DFT results

- triclinic Cu2NbCl7 [#1]: r2SCAN+D4 decomposition energy ΔEd (compound minus competing phases) 20 meV/atom
- Li3PS4 [Cm]: r²SCAN decomposition energy ΔEd (compound minus competing phases) 26 meV/atom
- orthorhombic CsSrPSe2S2 [#62]: r2SCAN+rVV10 decomposition energy ΔEd (compound minus competing phases) -1 meV/atom
- monoclinic LiBe2F5 [#4]: r2SCAN+rVV10 decomposition energy ΔEd (compound minus competing phases) 60 meV/atom
- trigonal Sr2PtGaGe2 [#156]: r2SCAN+rVV10 decomposition energy ΔEd (compound minus competing phases) 32 meV/atom, N(EF) 0.22 per eV per atom
- tetragonal LaReSi [#129]: r²SCAN decomposition energy ΔEd (compound minus competing phases) 138 meV/atom, N(EF) 0.83 per eV per atom
- monoclinic AgBrF4 [#12]: r2SCAN+rVV10 decomposition energy ΔEd (compound minus competing phases) 33 meV/atom
- cubic Ba2GaSbO6 [#225]: r²SCAN decomposition energy ΔEd (compound minus competing phases) -7 meV/atom
- monoclinic ordered Ba0.75Ca0.25TiO3 [#8]: r²SCAN decomposition energy ΔEd (compound minus competing phases) 24 meV/atom
- PON [I212121]: r²SCAN decomposition energy ΔEd (compound minus competing phases) -56 meV/atom
- Na2PdPtH6 [Fm-3m]: r²SCAN decomposition energy ΔEd (compound minus competing phases) 30 meV/atom, N(EF) 0.12 per eV per atom
- NaBeSnF7 [P21/c]: r2SCAN+rVV10 decomposition energy ΔEd (compound minus competing phases) 39 meV/atom